Co$_4$ZrTaSi$_4$ (Cmmm), +0.8% (001) biaxial strain by r2SCAN (remark: without LO-TO splitting) -> top optical phonon 534 cm⁻¹
CrB-type ZrAl (Cmcm) by PBEsol (remark: without LO-TO splitting) -> top optical phonon 391 cm⁻¹
ScZr$_2$N$_2$ (Immm) by rSCAN -> density of states within about 0.2 eV of the Fermi level 0.534 states/eV per atom
MnCo2Zn4 (R-3m) by r2SCAN -> lattice constant a 4.141 Å, lattice constant c 18.20 Å, density 8.005 g/cm³, mean distance to the nearest neighbour 2.490 Å
PdAuIn$_2$ (P4/mmm), at 10 GPa by PBEsol (remark: without LO-TO splitting) -> top optical phonon 175 cm⁻¹
Ba$_2$PdSe (R$\bar{3}$m) by PBEsol (remark: without LO-TO splitting) -> top optical phonon 120 cm⁻¹
YNi$_4$Sn (Cmmm) by rSCAN (remark: doubtful: it includes the strain energy of another functional's geometry) -> energy of formation -0.38 eV per atom
SrAg$_5$ (P6/mmm), -1.5% (11$\bar{2}$0) biaxial strain by PBEsol (remark: without LO-TO splitting) -> top optical phonon 202 cm⁻¹
Ga$_4$NAs$_2$Sb (I$\bar{4}$2m), at 1.5 GPa by LDA -> computed band gap 0.46 eV
BaMg5P4 (P-3m1), +0.75% uniaxial strain along [1-100] by PBEsol -> static permittivity 19.8
Mo$_6$AlGe (Pm$\bar{3}$) by r2SCAN -> lowest optical phonon at the zone centre (negative if imaginary) 145.1 cm⁻¹
PdB (Cmcm) by LDA -> density of states within about 0.2 eV of the Fermi level 0.322 states/eV per atom, mean Fermi velocity 5.622 10⁵ m/s